Calculated properties

When ZnTe (space group P6422) is calculated with HSE06@PBE, the computed min. direct gap is 1.282 eV. Experiment gives ZnTe (F-43m) a band gap of 2.3 eV (300 K).